[DFT (r2SCAN)] Ga5AgSeS7 in R3m, rhombohedral: calculated minimum direct band gap = 0.629 eV
[PET-OMat-S (machine-learned potential)] Ga2AlAs3 in F222, orthorhombic (remark: without LO-TO splitting): highest-frequency Γ mode without LO–TO splitting = 259 cm^-1